- film of a-LaO<sub>0.91</sub>N<sub>0.39</sub> on GaN: r²SCAN (remark: a learned potential made the glass) density of the insulating layer 5.76 g/cc, relative permittivity of the insulating film at optical frequencies 5.00
- amorphous Ta0.6Ge0.4O1.67N0.42 on 4H-SiC: r²SCAN (remark: a learned potential made the glass) density of the insulating layer 5.99 g/cc, relative permittivity of the insulating film at optical frequencies 3.93
- film of a-Sr<sub>2</sub>Y<sub>2</sub>O<sub>5</sub> on 4H-SiC: r²SCAN (remark: a learned potential made the glass) density of the insulating layer 4.57 g/cc, relative permittivity of the insulating film at optical frequencies 3.48
- film of a-Si<sub>0.9</sub>P<sub>0.1</sub>O<sub>2.05</sub> on GaN: r²SCAN (remark: a learned potential made the glass) density of the insulating layer 2.26 g/cc, relative permittivity of the insulating film at optical frequencies 2.15
- film of a-Ba<sub>0.5</sub>Ti<sub>0.5</sub>O<sub>0.91</sub>N<sub>0.39</sub> on 4H-SiC: r²SCAN (remark: a learned potential made the glass) density of the insulating layer 4.43 g/cc, relative permittivity of the insulating film at optical frequencies 4.21